| Formula | Symmetry | Functional | Result |
|---|---|---|---|
| cubic Cs2SBr6 | Fm-3m, no. 225 | r2SCAN+rVV10 | principal EFG component Vzz at the Cs site 0.00 ×10²¹ V/m²; principal EFG component Vzz at the S site 0.00 ×10²¹ V/m²; principal EFG component Vzz at the Br site 53.9 ×10²¹ V/m²; bromine electric field gradient (EFG) asymmetry parameter 0.00; absolute value of the nuclear quadrupole coupling constant of bromine 402 MHz; position of the highest-frequency peak in the bromine NQR spectrum 201 MHz |
| monoclinic BiZr3Te | P21/m, no. 11 | r2SCAN+rVV10 | interband imaginary permittivity ε″ at 0.5 eV 45; interband imaginary permittivity ε″ at 0.75 eV 36; interband imaginary permittivity ε″ at 1 eV 30; interband imaginary permittivity ε″ at 1.25 eV 25; interband imaginary permittivity ε″ at 1.5 eV 22; interband imaginary permittivity ε″ at 2 eV 16 |
| HfZr2NiCu2In3 | Amm2 | r²SCAN | L* 78; a* value -4; CIELAB b* 5; colour coordinate C* (CIELAB) 6 |
| monoclinic Pd3Rb2P2 | C2, no. 5 | r2SCAN+rVV10 | L* 63; a* value 14; CIELAB b* 5; colour coordinate C* (CIELAB) 15 |
| tetragonal CuNi4Y2P3 | P-4m2, no. 115 | r²SCAN | orbital-resolved DOS at EF for Y 4d (eV⁻¹ per Y atom) 0.52; orbital-resolved DOS at EF for Ni 3d (eV⁻¹ per Ni atom) 0.51; orbital-resolved DOS at EF for Cu 3d (eV⁻¹ per Cu atom) 0.13; orbital-resolved DOS at EF for P 3p (eV⁻¹ per P atom) 0.27 |
| tetragonal InTa2Ti2 | I4/mmm, no. 139 | r²SCAN | unscreened plasma energy of the conduction electrons 4.47 eV; minimum unscreened plasma energy over polarizations 1.90 eV; lowest bulk plasmon energy 18.79 eV; −ε1/ε2 at 633 nm 0.22; solar absorptance at zero transmittance 42 %; daylight transmittance of a 10 nm film 26 % |
| tetragonal PdCu2SiTe4 | I-42m, no. 121 | HSE06 | calculated VBM–CBM gap 0.00 eV |
| tetragonal Ag2SrSb2 | P4/nmm, no. 129 | r2SCAN+rVV10 | hyperbolic spectral bandwidth Δ(ħω) 0.89 eV; interband ε2 averaged over 800–2500 nm 11 |
| triclinic RuTa2Te4 | P-1, no. 2 | r2SCAN+rVV10 | mean Bader basin volume V_Bader of Ru 17.1 Å3; mean Bader basin volume V_Bader of Ta 15.0 Å3; mean Bader basin volume V_Bader of Te 34.2 Å3 |
| Ba2LaRuO6 | C2/m | r²SCAN | energy above the ground-state hull 0.0 meV/atom; cohesive energy (E_coh) 5.79 eV/atom; density 6.47 g/cm^3 |
| L21 SnVFe2 | - | r²SCAN | interband imaginary permittivity ε″ at 0.5 eV 35; interband imaginary permittivity ε″ at 0.75 eV 32; interband imaginary permittivity ε″ at 1 eV 34; interband imaginary permittivity ε″ at 1.25 eV 28; interband imaginary permittivity ε″ at 1.5 eV 27; interband imaginary permittivity ε″ at 2 eV 25 |
| monoclinic Pu2ThRb3S6 | C2/m, no. 12 | r2SCAN+rVV10 | Pu 5f PDOS per atom integrated over occupied states 5.5; Pu 5f-band center vs. EF (occupied states) -0.94 eV; S 3p PDOS per atom integrated over occupied states 4.7; S 3p-band center vs. EF (occupied states) -3.98 eV |
| orthorhombic NbCuK2S4 | Fddd, no. 70 | r2SCAN+rVV10 | mean net atomic charge of K from Bader analysis 0.85 e; mean net atomic charge of Cu from Bader analysis 0.44 e; mean net atomic charge of Nb from Bader analysis 1.84 e; mean net atomic charge of S from Bader analysis -0.99 e |
| Mo9O25 | Pc | HSE06 | calculated VBM–CBM gap 0.00 eV |
| K2U7O22 | Pbam | r²SCAN | heat of formation -3.17 eV/atom |
| Y6AgS5 | C2/m | r²SCAN | compression modulus 88 GPa |